the aqueous conversion of [MoO2(C7H4O3)(OH)(H2O)]⁻ (distorted octahedral, singlet, ligand bound by 1 carboxyl O and 1 phenolic O) to [MoO3(C7H5O3)]⁻ (tetrahedral, singlet, ligand bound by 1 carboxyl O, protonated at phenolic O) (balanced by liquid water; ligand, in any protonation state: salicylate) was studied in ωB97M-V/SMD//B3LYP-D4 with no outer waters (remark: not checked against measurements), where its standard Gibbs free energy change at 25 °C equals -5.2 kJ mol⁻¹.